Computed values

Calculations on the intermediate in the aqueous oxidation of the Ge-Ge bond of Ge(GeH3)(OH)2-GeH3 (a cluster model of germanium) by peracetic acid (3 further explicit waters, etchant at 1 mol/L, multistep oxidation; at this point: adduct) with ωB97M-V/SMD//B3LYP-D4 yield a Ge-Ge Wiberg bond order (bond to the leaving group) of 0.93, an IAO charge on the central Ge atom of 0.90 e and a charge of the departing Ge atom in the intrinsic atomic orbital basis of 0.25 e.

Calculations on the transition state in the aqueous oxidation of the Ge-Ge bond of GeH2(GeH3)-GeH3 (a cluster model of germanium) by H2O2 with HCl (3 further explicit waters, etchant at 1 mol/L, its parts already together, one-step oxidation; at this point: 2 Ge-O bonds form, Ge-Ge breaks, O-O breaks and H transfer) with ωB97M-V/SMD//B3LYP-D4 (remark: probably too high, as this functional overestimates saddles with a long O-O bond) yield a Ge-Ge Wiberg bond order (bond to the leaving group) of 0.74, an IAO charge on the central Ge atom of 0.19 e, a charge of the departing Ge atom in the intrinsic atomic orbital basis of 0.39 e and a Wiberg bond index of the forming Ge–O bond of 0.18.

With ωB97M-V/SMD//B3LYP-D4, we obtain for the second transition state in the aqueous cleavage of the Ge-Ge bond of Ge(GeH3)(OH)2-GeH3 (a cluster model of germanium) by two HF (3 further explicit waters, etchant at 1 mol/L, its parts already together, associative path; at this point: Ge-Ge breaks and 3 H transfers) a Ge-Ge Wiberg bond order (bond to the leaving group) of 0.25, an IAO charge on the central Ge atom of 1.28 e and a charge of the departing Ge atom in the intrinsic atomic orbital basis of -0.28 e.

Calculations on the first transition state in the aqueous cleavage of the Ge-Ge bond of Ge(OGeH3)3-GeH3 (a cluster model of germanium under its native oxide) by OH⁻ (3 further explicit waters, etchant at 1 mol/L, associative path; at this point: Ge-O forms) with ωB97M-V/SMD//B3LYP-D4 yield a Ge-Ge Wiberg bond order (bond to the leaving group) of 0.91, an IAO charge on the central Ge atom of 1.29 e, a charge of the departing Ge atom in the intrinsic atomic orbital basis of 0.30 e and a Wiberg bond index of the forming Ge–O bond of 0.09.

With ωB97M-V/SMD//B3LYP-D4, we obtain for the second transition state in the aqueous cleavage of the Ge-Ge bond of GeH(GeH3)(OH)-GeH3 (a cluster model of germanium) by OH⁻ (3 further explicit waters, etchant at 1 mol/L, associative path; at this point: Ge-Ge breaks) a Ge-Ge Wiberg bond order (bond to the leaving group) of 0.30, an IAO charge on the central Ge atom of 0.94 e and a charge of the departing Ge atom in the intrinsic atomic orbital basis of -0.31 e.

Calculations on the first transition state in the aqueous cleavage of the Ge-Ge bond of Ge(GeH3)(OH)2-GeH3 (a cluster model of germanium) by HF2⁻ (3 further explicit waters, etchant at 1 mol/L, associative path; at this point: Ge-F forms) with ωB97M-V/SMD//B3LYP-D4 yield a Ge-Ge Wiberg bond order (bond to the leaving group) of 0.94, an IAO charge on the central Ge atom of 0.92 e, a charge of the departing Ge atom in the intrinsic atomic orbital basis of 0.25 e and a Wiberg bond index of the forming Ge–F bond of 0.09.

With ωB97M-V/SMD//B3LYP-D4, we obtain for the first transition state in the aqueous cleavage of the Ge-Ge bond of Ge(GeH3)(OH)2-GeH3 (a cluster model of germanium) by HF2⁻ with NH4⁺ (3 further explicit waters, etchant at 1 mol/L, its parts already together, direct path with no adduct; at this point: Ge-F forms and Ge-Ge breaks) a Ge-Ge Wiberg bond order (bond to the leaving group) of 0.11, an IAO charge on the central Ge atom of 1.33 e, a charge of the departing Ge atom in the intrinsic atomic orbital basis of -0.39 e and a Wiberg bond index of the forming Ge–F bond of 0.56.

With ωB97M-V/SMD//B3LYP-D4, we obtain for the transition state in the aqueous oxidation of the Ge-Ge bond of GeH2(GeH3)-GeH3 (a cluster model of germanium) by H2O2 with F⁻ (3 further explicit waters, etchant at 1 mol/L, its parts already together, one-step oxidation; at this point: 2 Ge-O bonds form, Ge-Ge breaks, O-O breaks and 2 H transfers) (remark: probably too high, as this functional overestimates saddles with a long O-O bond) a Ge-Ge Wiberg bond order (bond to the leaving group) of 0.66, an IAO charge on the central Ge atom of 0.26 e, a charge of the departing Ge atom in the intrinsic atomic orbital basis of 0.40 e and a Wiberg bond index of the forming Ge–O bond of 0.27.

Calculations on the transition state in the aqueous cleavage of the Ge-Ge bond of Ge(GeH3)(SiH3)(OH)-GeH3 (a cluster model of SiGe) by water (3 further explicit waters, in pure water, direct path with no adduct; at this point: Ge-O forms, Ge-Ge breaks and H transfer) with ωB97M-V/SMD//B3LYP-D4 yield a Ge-Ge Wiberg bond order (bond to the leaving group) of 0.17, an IAO charge on the central Ge atom of 0.80 e, a charge of the departing Ge atom in the intrinsic atomic orbital basis of -0.36 e and a Wiberg bond index of the forming Ge–O bond of 0.52.

Calculations on the transition state in the aqueous oxidation of the Ge-Ge bond of GeH(GeH3)2-GeH3 (a cluster model of germanium) by HO2⁻ (3 further explicit waters, etchant at 1 mol/L, one-step oxidation; at this point: 2 Ge-O bonds form, Ge-Ge breaks and O-O breaks) with ωB97M-V/SMD//B3LYP-D4 yield a Ge-Ge Wiberg bond order (bond to the leaving group) of 0.46, an IAO charge on the central Ge atom of -0.13 e, a charge of the departing Ge atom in the intrinsic atomic orbital basis of 0.61 e and a Wiberg bond index of the forming Ge–O bond of 0.18.

Calculations on the first transition state in the aqueous cleavage of the Ge-Ge bond of GeH(OH)2-GeH3 (a cluster model of germanium) by HF (3 further explicit waters, etchant at 1 mol/L, associative path; at this point: Ge-F forms and 2 H transfers) with ωB97M-V/SMD//B3LYP-D4 yield a Ge-Ge Wiberg bond order (bond to the leaving group) of 0.94, an IAO charge on the central Ge atom of 1.06 e, a charge of the departing Ge atom in the intrinsic atomic orbital basis of 0.25 e and a Wiberg bond index of the forming Ge–F bond of 0.20.